First-principles data

LaZnBO4 [I-4]
functional: r²SCAN
net magnetic moment μ: 0.00 μB per atom

K3GaBr4 [Pm-3m, cubic]
functional: r2SCAN+rVV10
net magnetic moment μ: 0.00 μB per atom

LiPdBe2 [Fm-3m, cubic]
functional: r²SCAN
net magnetic moment μ: 0.00 μB per atom

RbGeBrF3 [P1, triclinic]
functional: r²SCAN
net magnetic moment μ: 0.00 μB per atom

KNaSO4 [P3m1, trigonal]
functional: r2SCAN+rVV10
net magnetic moment μ: 0.00 μB per atom

TcSn2 [I4/mcm, tetragonal]
functional: PBE
net magnetic moment μ: 0.00 μB per atom

Ca2Mg2Zn [I4/mmm, tetragonal]
functional: PBEsol
net magnetic moment μ: 0.00 μB per atom

LaRuH4 [Cmcm, orthorhombic]
functional: r2SCAN+rVV10
net magnetic moment μ: 0.00 μB per atom

BaIr4Sb12 [Im-3]
functional: r²SCAN
net magnetic moment μ: 0.00 μB per atom

HgSbO3 [P-31m]
functional: HSE06
net magnetic moment μ: 0.00 μB per atom

YCd2Sn [P4/mmm, tetragonal]
functional: r²SCAN
net magnetic moment μ: 0.00 μB per atom

Ge3Si [I-42d]
functional: r²SCAN
net magnetic moment μ: 0.00 μB per atom

Sb2O2Te [Fmm2]
functional: r²SCAN
net magnetic moment μ: 0.00 μB per atom

OsSiTe [P2/m, monoclinic]
functional: r²SCAN
net magnetic moment μ: 0.00 μB per atom

La2GeBr2 [R-3m, rhombohedral]
functional: r2SCAN+D4
net magnetic moment μ: 0.00 μB per atom

Au2(SO4)3 [P-42c]
functional: r2SCAN+rVV10
net magnetic moment μ: 0.00 μB per atom